Simulation summary

With r²SCAN, we obtain for the (11-20) face of rhombohedral YNaSSe in R3m, #160 (4.0 Å thick layer) a surface energy of 0.7 J/m^2.
Calculations on the (10-11) face of rhombohedral Bi2Sn4P in R-3m, #166 (3.7 Å thick layer) with r2SCAN+rVV10 (remark: doubtful: it includes the strain energy of another functional's geometry) yield a surface energy of 0.6 J/m^2.
With r²SCAN, we obtain for the (110) face of tetragonal Zn5AgSc4 in P4/mmm, #123 (6.9 Å thick layer) a surface energy of 1.3 J/m^2.
With HSE06, we obtain for the (110) face of monoclinic Ru2Y4Mg3 in P2/m, #10 (6.8 Å thick layer) (remark: doubtful: it includes the strain energy of another functional's geometry) a surface energy of 1.1 J/m^2.
With PBEsol, we obtain for the (10-11) face of rhombohedral Sc6TeO12 in R-3, #148 (11.8 Å thick layer) a surface energy of 1.4 J/m^2.
With vdW-DF-C09, we obtain for the (100) face of tetragonal Ni3Rh4Ge in I4/mmm, #139 (3.8 Å thick layer) (remark: doubtful: it includes the strain energy of another functional's geometry) a surface energy of 2.6 J/m^2.
Calculations on the (001) surface of MgZr2N3 in Pnma (14.3 Å film) with HSEsol (remark: doubtful: it includes the strain energy of another functional's geometry) yield a surface energy of 2.7 J/m^2.
Calculations on the (010) face of orthorhombic CrV3 in Immm, #71 (8.3 Å thick layer) with r²SCAN yield a surface energy of 2.8 J/m^2.
With vdW-DF3-opt1, we obtain for the (100) face of monoclinic Sn2Mg2GeO8 in C2/m, #12 (15.0 Å thick layer) (remark: doubtful: it includes the strain energy of another functional's geometry) a surface energy of 1.0 J/m^2.
With HSE06, we obtain for the (11-20) face of hexagonal PtCaAs in P-6m2, #187 (4.2 Å thick layer) (remark: doubtful: it includes the strain energy of another functional's geometry) a surface energy of 0.8 J/m^2.
With PBEsol, we obtain for the (010) face of monoclinic VMg5O6 in C2/m, #12 (13.4 Å thick layer) a surface energy of 1.9 J/m^2.
With mBEEF, we obtain for the (010) surface of AgAlS2 in Pna21 (7.9 Å film) (remark: doubtful: it includes the strain energy of another functional's geometry) a surface energy of 0.5 J/m^2.
With PET-OMat-S (machine-learned potential), we obtain for the (11-20) face of rhombohedral LaSrTeSe in R3m, #160 (4.4 Å thick layer) a surface energy of 0.6 J/m^2.
With BEEF-vdW, we obtain for the (010) surface of Sc5HfN6 in C2/m (4.7 Å film) (remark: doubtful: it includes the strain energy of another functional's geometry) a surface energy of 2.9 J/m^2.
Calculations on the (010) face of orthorhombic Pt2YCa in Amm2, #38 (9.6 Å thick layer) with PET-OMAD-S (machine-learned potential) yield a surface energy of 1.2 J/m^2.
Calculations on the (11-20) surface of HgSnSe in P3m1 (6.2 Å film) with LDA (remark: doubtful: it includes the strain energy of another functional's geometry) yield a surface energy of 0.5 J/m^2.
With PBEsol+SOC, we obtain for the (10-10) face of hexagonal InPt2Gd in P63/mmc, #194 (7.9 Å thick layer) a surface energy of 1.7 J/m^2.
Calculations on the (100) face of orthorhombic BiAlO4 in Cmmm, #65 (6.5 Å thick layer) with HISS+SOC (remark: doubtful: it includes the strain energy of another functional's geometry) yield a surface energy of 2.0 J/m^2.
With r²SCAN, we obtain for the (001) face of tetragonal ZnRhMg in I4/mmm, #139 (13.6 Å thick layer) a surface energy of 0.8 J/m^2.
With EAM (force field), we obtain for the (001) face of orthorhombic Al7NiTi4 in Immm, #71 (18.0 Å thick layer) a surface energy of 1.2 J/m^2.
With PBEsol, we obtain for the (100) surface of Sr2MnO3Cl in P4/nmm (9.6 Å film) a surface energy of 0.8 J/m^2.
Calculations on the (110) face of tetragonal Ru3Ta2La in P4/mmm, #123 (4.4 Å thick layer) with HSE06 (remark: doubtful: it includes the strain energy of another functional's geometry) yield a surface energy of 2.0 J/m^2.
Calculations on the (100) surface of CsHO in Pnma (11.0 Å film) with PBEsol yield a surface energy of 0.2 J/m^2.
Calculations on the (010) face of monoclinic IrZr2P in P21/m, #11 (3.8 Å thick layer) with PET-OMAD-S (machine-learned potential) yield a surface energy of 2.0 J/m^2.
Calculations on the (100) surface of TaVSi in P4/nmm (8.8 Å film) with MS0 (remark: doubtful: it includes the strain energy of another functional's geometry) yield a surface energy of 2.9 J/m^2.
With MS-PBEl, we obtain for the (100) face of anti-Ruddlesden-Popper Na4OI2 (6.9 Å thick layer) (remark: doubtful: it includes the strain energy of another functional's geometry) a surface energy of 0.2 J/m^2.
Calculations on the (110) surface of RuIrCuAl in P4mm (4.0 Å film) with r2SCAN+D3(BJ) yield a surface energy of 2.6 J/m^2.
Calculations on the (100) surface of AgInSe2 in Pna21 (11.0 Å film) with HSE06 yield a surface energy of 0.3 J/m^2.
With MACE-MPA-0 (machine-learned potential), we obtain for the (10-10) face of hexagonal Mn2Ge in P-62m, #189 (11.1 Å thick layer) a surface energy of 1.6 J/m^2.
Calculations on the (001) surface of ScNb2O6 in P21/c (5.7 Å film) with PBEsol yield a surface energy of 1.0 J/m^2.
With MACE-MPA-0 (machine-learned potential), we obtain for the (110) surface of CsUAgSe3 in Cmcm (4.0 Å film) a surface energy of 0.4 J/m^2.
Calculations on the (100) face of monoclinic NiPt2Fe3 in C2/m, #12 (12.8 Å thick layer) with PET-OMat-S (machine-learned potential) yield a surface energy of 1.5 J/m^2.